First-principles data

Compound	Space group	Case	Functional	Remark	Result
KHBr$_{2}$	I4/mcm, no. 140	+4.5% shear deformation between [001] and [100]	optB88-vdW	-	direction-averaged hole mass m$_{h}$ (harmonic mean) 0.991 mₑ; strain energy 0.945 meV/atom; τ 0.259 GPa
Ga4Se3S	P63mc	+2.4% uniaxial strain along [1-100], other dimensions held	EV93	-	direction-averaged hole mass m$_{h}$ (harmonic mean) 0.418 mₑ
Zr$_{2}$TiS$_{6}$	P-31c, no. 163	-	optB88-vdW	-	direction-averaged hole mass m$_{h}$ (harmonic mean) 0.676 mₑ
Na$_{2}$ScInCl$_{6}$	R3, no. 146	under uniaxial strain of +2.25% in the [1-100] direction	r2SCAN meta-GGA	doubtful	direction-averaged hole mass m$_{h}$ (harmonic mean) 8.722 mₑ
La2Zr2O7	Fd-3m	-1% biaxial strain in the (001) plane	HLE16	doubtful	direction-averaged hole mass m$_{h}$ (harmonic mean) 0.966 mₑ
rhombohedral SrPbLa₂CoTe₂O₁₂	R3, rhombohedral	keeping the BaSrLa₂CoTe₂O₁₂ lattice	r²SCAN+rVV10	doubtful	direction-averaged hole mass m$_{h}$ (harmonic mean) 7.735 mₑ
Hf$_{2}$ZrTiO$_{8}$	C2/m, no. 12	-	DFT (PBEsol)	-	direction-averaged hole mass m$_{h}$ (harmonic mean) 2.181 mₑ
MgBeZn$_{4}$S$_{6}$	Cm, no. 8	under uniaxial strain of +1% in the [100] direction	DFT (PBEsol)	-	direction-averaged hole mass m$_{h}$ (harmonic mean) 0.572 mₑ; strain energy 0.469 meV/atom; axial stress under uniaxial loading (tensile positive) 0.886 GPa
ZrPtPb	F-43m	-	GLLB-SC	-	direction-averaged hole mass m$_{h}$ (harmonic mean) 0.309 mₑ
P$_{4}$S$_{9}$	P2$_{1}$/c, no. 14	under uniaxial strain of +2% in the [100] direction	r²SCAN+D4	doubtful	direction-averaged hole mass m$_{h}$ (harmonic mean) 3.619 mₑ
C$_{2}$I$_{4}$O$_{2}$Pt$_{2}$	C2/c, no. 15	-	r²SCAN+rVV10	doubtful	direction-averaged hole mass m$_{h}$ (harmonic mean) 1.758 mₑ
CuAl$_{2}$PSe$_{2}$	I-4m2, no. 119	-	DFT (PBEsol)	-	direction-averaged hole mass m$_{h}$ (harmonic mean) 0.411 mₑ